Computed values

Co4Ca3Si4 in #217 was studied in r2SCAN, where its calculated electronic band gap equals 0.00 eV. Within HSE06, CrBa2H7 in #15 is found to have a calculated electronic band gap of 4.21 eV. K3Ba2F8 in Cmmm was studied in HSE06, where its calculated electronic band gap equals 0.00 eV. Within r2SCAN, Os2GdCeP2O2 in #99 is found to have a calculated electronic band gap of 0.00 eV. Within HSE06, ZrInAg3Te4 in #215 is found to have a calculated electronic band gap of 1.93 eV. Within HSE06, NiCaF4 in #140 is found to have a calculated electronic band gap of 5.18 eV. Within HSE06, RbTlPdBr4 in Pmmm is found to have a calculated electronic band gap of 2.15 eV. Sc3SI4Br3 in #156 was studied in HSE06, where its calculated electronic band gap equals 2.69 eV. TeSe2 in #166 was studied in r2SCAN+rVV10, where its calculated electronic band gap equals 0.22 eV. C22H28F2O9 in #5 was studied in HSE06, where its calculated electronic band gap equals 5.00 eV. VSrCs2I6 in #225 was studied in r2SCAN+U+rVV10, where its calculated electronic band gap equals 2.75 eV. Al6RuNi5 in #65 was studied in r2SCAN, where its calculated electronic band gap equals 0.00 eV. Within HSE06, WSrON2 in #29 is found to have a calculated electronic band gap of 2.00 eV. Within HSE06, MgCs3Br5 in #140 is found to have a calculated electronic band gap of 5.17 eV. Within r2SCAN, PdCaGe3 in #10 is found to have a calculated electronic band gap of 0.00 eV. Within r2SCAN+U, Li2FeO3 in C2 is found to have a calculated electronic band gap of 1.11 eV. Within HSE06, TbCeRb2Se4 in #10 (remark: 4f levels left out) is found to have a calculated electronic band gap of 2.79 eV. Tc3Ca6O14 in #143 was studied in r2SCAN, where its calculated electronic band gap equals 0.09 eV. TeOF2 in #29 was studied in HSE06, where its calculated electronic band gap equals 4.69 eV. Within HSE06, C8H21O4PS in #2 is found to have a calculated electronic band gap of 7.13 eV. Within HSE06, NpNaRb2F6 in #2 is found to have a calculated electronic band gap of 2.69 eV. Within HSE06, Pa2K2S5 in #64 is found to have a calculated electronic band gap of 0.74 eV. α′H-Ca2SiO4 in Pnma was studied in HSE06, where its calculated electronic band gap equals 6.19 eV. LiPaSeS2 in P21/m was studied in HSE06, where its calculated electronic band gap equals 1.15 eV.